Compound, Symmetry, System, Functional, Remark, Result
W4Ta5, "P-3m1, #164", -, GGA-PBEsol, -, volume 17 Å³ per atom
Ca4H6BrCl, "C2/m, #12", +3% uniaxial strain along [010], HSE, -, calculated smallest direct gap 2.766 eV; strain energy E_s 2.441 meV/atom; σ_uniaxial (tensile > 0) 1.856 GPa
Sc4ZnAs4S, "R3m, #160", -1% uniaxial strain along [11-20], GGA-PBEsol, -, volume 26 Å³ per atom
B2O3-I, -, +3% uniaxial strain along [0001], DFT-LDA, doubtful, m_h* (harmonic average over directions) 3.640 m₀
CrCsTe2, "R3m, #160", -, MACE-MPA-0 (machine-learned potential), -, formation energy -0.5 eV atom⁻¹
Cd2Cu5S7, R3m, -, PET-OMat-S (machine-learned potential), -, single-crystal elastic constant C44 6.39 GPa; Poisson's ratio (Voigt–Reuss–Hill average) 0.422; polycrystalline longitudinal elastic wave velocity v_l 4.305 km s⁻¹; polycrystalline transverse sound velocity 1.579 km s⁻¹; Θ_D (elastic) 197.5 K
9R perovskite BaSiO3, -, "+1.5% biaxial strain in the (0001) plane, other dimensions held", TM, -, m_h* (harmonic average over directions) 1.832 m₀
Ta3ReS6Se2, Imm2, -, mBEEF, -, calculated E_gap 0.0 eV
ordered Ta2In0.5Ga0.5, "C2/m, #12", -, GGA-PBEsol, -, volume 18 Å³ per atom
Ru2MnAs, "P4/mmm, #123", spins parallel, rVV10, -, electronic DOS in a window of about ±0.4 eV centered on the Fermi energy 0.673 states/eV per atom; spin polarization around the Fermi energy 48.14 %; largest on-site spin moment 3.205 Bohr magnetons
CuSc3O, "Cmcm, #63", at 4.5 GPa, r²SCAN, -, lattice parameter a 3.260 Å; lattice constant b 11.14 Å; unit cell dimension c 8.562 Å; mass density 4.581 g cm⁻³; mean nearest-neighbor separation 2.322 Å; shortest Cu–neighbor distance in the first coordination shell 2.666 Å
IrAsTe, "Pca2_1, #29", -, r2SCANh, -, median energy of optical transitions 4.393 eV
Al4Ga3InN8, "P3m1, #156", -, HSE, -, average electron effective mass 0.35 m₀
TiK2N2, "P-3m1, #164", -, GAM, -, compression modulus 42 GPa
K2SI3Br3, "Fmm2, #42", "+2.4% biaxial strain in the (001) plane, other dimensions held", DFT-LDA, -, calculated E_gap 0.0 eV
CSe2, "Cmce, #64", -, HSE12s, -, calculated smallest direct gap 2.744 eV; median energy of optical transitions 4.098 eV